Calculated properties

1. RhAs, (100)-oriented slab, about 11 Å thick, with Sb for the outermost As: PBEsol electronic density of states near the Fermi level (within about 0.2 eV) 0.627 states/eV per atom
2. Rh3GeBi2 (100) surface (Cmc21, #36), 17.4 Å film: rev-vdW-DF2 electronic density of states near the Fermi level (within about 0.2 eV) 0.632 states/eV per atom
3. FeCo4 (110) surface (I4/m, #87), 4.4 Å film: HSE06 electronic density of states near the Fermi level (within about 0.2 eV) 0.325 states/eV per atom, spin polarisation of the electronic states near the Fermi level -15.23 %, largest local magnetic moment (spin contribution) 3.064 μB
4. RhIn2 (Fm-3m, #225): r²SCAN+SOC electronic density of states near the Fermi level (within about 0.2 eV) 0.495 states/eV per atom, Fermi-surface average of vF 8.754 10⁵ m/s
5. AuAg (P-3m1), (10-10) surface, 9.9 Å film: LDA (VWN) electronic density of states near the Fermi level (within about 0.2 eV) 0.294 states/eV per atom
6. W2Mo (Cmcm, #63): LDA (VWN) electronic density of states near the Fermi level (within about 0.2 eV) 0.524 states/eV per atom
7. Rh8Sn (110) surface (I4/mmm, #139), 11.5 Å film: r²SCAN+SOC electronic density of states near the Fermi level (within about 0.2 eV) 1.451 states/eV per atom
8. TaGa2Al (I4/mmm, #139): LDA electronic density of states near the Fermi level (within about 0.2 eV) 0.194 states/eV per atom, Fermi-surface average of vF 3.426 10⁵ m/s
9. V3Co7 (100) surface (C2/m, #12), 6.2 Å film: r2SCAN (remark: doubtful) electronic density of states near the Fermi level (within about 0.2 eV) 0.630 states/eV per atom, spin polarisation of the electronic states near the Fermi level -74.85 %, largest local magnetic moment (spin contribution) 1.961 μB
10. IrRhZn4Si2, (11-20)-oriented slab, about 8 Å thick, with Co for the outermost Ir: r2SCAN electronic density of states near the Fermi level (within about 0.2 eV) 0.335 states/eV per atom
11. HgSnBi2 (110) surface (Fm-3m, #225), 5.4 Å film: HSE06 (remark: doubtful) electronic density of states near the Fermi level (within about 0.2 eV) 0.275 states/eV per atom
12. Mg3In2Ga (Cmmm), (010) surface, 6.8 Å film: LDA electronic density of states near the Fermi level (within about 0.2 eV) 0.535 states/eV per atom
13. TaNbW4 (P-3m1), (10-10) surface, 11.7 Å film: r2SCAN (remark: doubtful) electronic density of states near the Fermi level (within about 0.2 eV) 0.649 states/eV per atom
14. WCo3 (100) surface (I4/mmm, #139), 7.1 Å film: PBEsol electronic density of states near the Fermi level (within about 0.2 eV) 1.256 states/eV per atom, spin polarisation of the electronic states near the Fermi level -23.55 %, largest local magnetic moment (spin contribution) 1.180 μB
15. Zr6CuAs2 (10-10) surface (P-62m, #189), 19.2 Å film: optPBE-vdW electronic density of states near the Fermi level (within about 0.2 eV) 1.023 states/eV per atom
16. MnRh3Pt (010) surface (P21/m, #11), 7.6 Å film: r2SCAN (remark: not the ground state; doubtful) electronic density of states near the Fermi level (within about 0.2 eV) 1.235 states/eV per atom, spin polarisation of the electronic states near the Fermi level 19.88 %, largest local magnetic moment (spin contribution) 4.315 μB
17. Au6In2Sn (C2/m, #12): BEEF-vdW electronic density of states near the Fermi level (within about 0.2 eV) 0.300 states/eV per atom
18. Ti2Ga3 (110) surface (P4/m, #83), 17.6 Å film: r2SCAN electronic density of states near the Fermi level (within about 0.2 eV) 0.622 states/eV per atom
19. Sc4TiIr5 (P4/mmm), (110) surface, 8.7 Å film: PBEsol electronic density of states near the Fermi level (within about 0.2 eV) 0.700 states/eV per atom
20. Y3PtZn3Si2 (10-10) surface (P-62m, #189), 11.7 Å film: PBEsol electronic density of states near the Fermi level (within about 0.2 eV) 0.501 states/eV per atom
21. Hf4CuGa (101) surface (P4/mcc, #124), 6.1 Å film: BEEF-vdW electronic density of states near the Fermi level (within about 0.2 eV) 1.161 states/eV per atom
22. AlB2-type BaGa2 (11-20) surface, 4.4 Å film: r2SCAN (remark: doubtful) electronic density of states near the Fermi level (within about 0.2 eV) 0.438 states/eV per atom
23. Ti5MoMn6, (001)-oriented slab, about 12 Å thick ({110} on the underlying cubic axes): SOGGA electronic density of states near the Fermi level (within about 0.2 eV) 1.065 states/eV per atom, spin polarisation of the electronic states near the Fermi level -23.60 %, largest local magnetic moment (spin contribution) 1.749 μB
24. YNiAl3 (001) surface (Pnma, #62), 21.1 Å film: HSEsol electronic density of states near the Fermi level (within about 0.2 eV) 0.334 states/eV per atom
25. CaY2Ru (110) surface (P4/mmm, #123), 12.0 Å film: r2SCAN (remark: doubtful) electronic density of states near the Fermi level (within about 0.2 eV) 0.885 states/eV per atom
26. TiCoAl (P63/mmc), (10-10) surface, 3.6 Å film: PBEsol electronic density of states near the Fermi level (within about 0.2 eV) 1.170 states/eV per atom
27. Pt5Cu6Zn (001) surface (Immm, #71), 5.7 Å film: HSE06 electronic density of states near the Fermi level (within about 0.2 eV) 0.309 states/eV per atom
28. Sc6Sn2O (0001) surface (P-3m1, #164), 5.1 Å film: HSE06 electronic density of states near the Fermi level (within about 0.2 eV) 0.554 states/eV per atom
29. Mn2Fe3Co2 (110) surface (C2/m, #12), 3.8 Å film: HSE06 electronic density of states near the Fermi level (within about 0.2 eV) 0.301 states/eV per atom, spin polarisation of the electronic states near the Fermi level -3.65 %, largest local magnetic moment (spin contribution) 4.185 μB
30. MnCu2Al Heusler alloy (Fm-3m): HSE06 electronic density of states near the Fermi level (within about 0.2 eV) 0.252 states/eV per atom, spin polarisation of the electronic states near the Fermi level -14.90 %, largest local magnetic moment (spin contribution) 4.092 μB [measured: ordered moment = 4 μB (Heusler, for Mn)]
31. TaNbVW (F-43m), (110) surface, 4.5 Å film: PBEsol electronic density of states near the Fermi level (within about 0.2 eV) 1.589 states/eV per atom
32. RhAu8 (001) surface (I4/mmm, #139), 6.1 Å film: PBEsol electronic density of states near the Fermi level (within about 0.2 eV) 0.655 states/eV per atom